Formula & Symmetry & System & Functional & Remark & Result \\
\hline
wurtzite ZnS with 4.17% Mg on the cation sublattice & - & stress-free, Zn46Mg2S48 SQS supercell, one configuration & r2SCAN+rVV10 & - & ECN of Zn 4.0; average bond distance of Zn to its bonded neighbors 2.327 Å; ECN of Mg 4.0; average bond distance of Mg to its bonded neighbors 2.413 Å; ECN of S 4.0; average bond distance of S to its bonded neighbors 2.330 Å \\
trigonal Ni2Al3 & No. 164 & Li diffusion by exchange with a vacancy, occupying the Ni lattice site, associated with a missing Ni atom & r²SCAN & - & μ(Li) at the transition state 0 μ_B; relaxation volume at the saddle point 5.5 Å³; minimum Li-Al distance at the transition state 2.42 Å; minimum Li-Ni distance at the transition state 2.65 Å \\
SiC & F-43m & Si on C's site at the C core of the 90° Shockley partial, Burgers vector 1/6⟨112⟩, line along ⟨110⟩, glide plane (111), core structure: glide set, with the double-period reconstruction, one defect per 12.3 Å of line & HSE06 on r2SCAN geometries & the same calculation in r2SCAN missed its lab check in Si & E_b to the dislocation (q = 0, E_b > 0 attractive) 3.08 eV; E_b to the dislocation (q = +1, E_b > 0 attractive) 3.54 eV \\
α-cristobalite SiO2(101) with 4.9 single silanols per nm² & - & band of the O-H stretch of OH bonded to Zn (one mode per cell) at the reacting site before the step Zn-O-H* + Hf(NMe2)4 → Zn-O-Hf(NMe2)3* + HNMe2 (earlier: ZnMe2 binds at O-H and loses Me as CH4, then H2O replaces the grafted group's Me with OH, releasing CH4), 1.6 nm² cell & GGA-PBEsol & not checked against measurements & IR intensity per cell with the field normal to the surface 4.5 km/mol \\
fluorine-terminated rutile SnO2(110) at 9.3 F nm⁻² & - & reaction Sn* + 4 F* + 4 Zn(C2H5)2(g) → Sn vacancy + Sn(C2H5)4(g) + 4 ZnF(C2H5)(g) at a top Sn atom (originally bonded to 5 O and 1 F), simulation cell with a 1.29 nm² cross-section parallel to the surface & r2SCAN+rVV10 & this method missed its lab check on which materials etch; sensitive to the slab's thickness & overall reaction energy per atom removed 4.17 eV \\
hafnium zirconate & No. 7 & H interstitial paired with Mg incorporated on the Hf sublattice, total spin moment of 1 μB in the 0 charge state and 0 μB in the -1 charge state, with a metastable structure in the 0 charge state & HSE & one charge is never the lowest (negative U); the host also self-traps holes; from an extrapolated curve; such barriers missed their lab check, and real ones can be far lower & classical hole trapping barrier from configuration-coordinate potential energy curves, defect charge -1 before capture 0.09 eV; Marcus barrier for hole capture in charge state -1 0.12 eV \\
Langmuir–Hinshelwood step cyclo[CH2CH2CHCHCH2CHCHCH](a) + O(a) → cyclo[CH2CHCHCH2CHCHCHCH](a) + OH(a) over Rh(100) & - & - & RPBE//rev-vdW-DF2 & not checked against measurements & ΔE_r (each adsorbed species calculated separately) -0.57 eV \\
α-aluminum(III) oxide & - & Zn incorporated on the Al sublattice paired with Si incorporated on the Al sublattice, most stable geometry for each charge state & HSE & the supercell may bias an open shell's anisotropy; not checked against measurements & strain derivative of the defect formation energy, dE_f/dε, for biaxial tension in the (001) plane, q = +1, E_F at the VBM 42 meV/%; strain sensitivity of the defect formation energy under [100] uniaxial tensile stress, signed minimum over orientations (q = +1, Fermi level at VBM) -12 meV/%; maximum strain derivative of the defect formation energy over orientations, uniaxial tension along [100], charge state +1, Fermi level at the VBM 38 meV/% \\
hexagonal vanadium disilicide & No. 180 & cleavage along the (0001) plane, C40-type, cleavage between two mixed V–Si planes spaced 2.11 Å apart & RPBE on rescaled r2SCAN geometries & not checked against measurements; may be of another magnetic state & ideal work of separation to form two surfaces relaxed with (1×1) periodicity 3.87 J m⁻²; rigid decohesion energy (sum over both surfaces, no relaxation) 3.99 J m⁻²; σ_max of the rigid traction–separation curve (estimated at the r²SCAN peak position) 35.2 GPa \\
molybdenite (moly disulfide) & No. 194 & Ti incorporated on the Mo sublattice, 2H polytype, at the measured lattice, charge 0, atom: S with 2 Mo at 2.39 Å and 1 Ti at 2.40 Å, 2.4 Å from the defect & r²SCAN & - & ground-state q_Bader(S) -0.71 e \\
amorphous In-Ga mixed oxide with a molar In-to-Ga ratio of 1:1 & - & O vacancy holding one H (charge 0; as H on metal; the missing O was bonded to 3 In and 1 Ga; nearest metals Ga at 1.7 Å, In at 2.2 Å, In at 2.7 Å, In at 2.8 Å and Ga at 3.5 Å) & HSE06 on r2SCAN geometries & not checked against measurements; a learned potential made the glass; this form is never the stable one in HSE06 & standard deviation σ of the entire In, Ga and H hyperfine pattern in ESR 119.5 mT; root-mean-square width of the entire electron spin resonance spectrum arising from indium, gallium and hydrogen hyperfine interactions (neglecting the nucleus that broadens it most) 80.8 mT; effective fraction of the ~180-atom cell over which the spin is delocalised (participation ratio) 0.034 \\
BCl3 on 1 ML F-capped Si(111) (one F atop each top Si) & - & coverage 0.87 per nm², reacted: split into BFCl2 (with F from the surface, unbound) and Cl (on Si), 1 B-Cl bond opened & ωB97M-V//r2SCAN+rVV10 & not checked against measurements; an idealized termination; other products may be lower & adsorption energy of the reacted state relative to the gas-phase molecule (negative if exothermic) -0.75 eV \\
orthorhombic Pca2_1 ZrO2:Sr (3.12% of cation sites) with compensating vacancies on 1.56% and additional uncompensated vacancies on 1.56% of the O sites & - & σ = 0, Zr31SrO62 SQS (one configuration), monodomain, direction 1 = longest axis, direction 3 = +P defined from the fluorite structure & r2SCAN+rVV10 & not checked against measurements & elastic modulus C44 82 GPa; elastic modulus C55 81 GPa; elastic modulus C66 110 GPa \\
reaction CH3* → CH2* + H* on Si-terminated NiSi2(111) precovered with 5.2 CH3 per nm² & - & 1.15 nm² of surface per periodic cell & rev-vdW-DF2 & not checked against measurements & ΔE_r (each adsorbed species calculated separately) 0.83 eV \\
the reaction Ru(Me-amd)2* → Ru(CH3NC(CH3)NCH2)(Me-amd)* + H* on Ru(10-15) & - & Me-amd: N,N'-dimethylacetamidinate & RPBE//rev-vdW-DF2 & this method puts whole depositions too far uphill & ΔE_r (each adsorbed species calculated separately) -0.22 eV \\
HfO2 & Pca21 & Y on Hf's site next to Y on Hf's site, charge -1, spin 1/2, about C1 symmetry, nucleus: Y with 7 O at 2.19 to 2.33 Å, part of the defect, 3.86 Å from the atom with the most spin & PBEsol on HSE06 geometries & this charge is never the stable one; the electron may be partly the host's own; the isotropic part lacks core polarization & isotropic hyperfine constant a of yttrium-89 0.83 MHz; anisotropic ⁸⁹Y hyperfine parameter b (A∥ = a + 2b) -0.03 MHz \\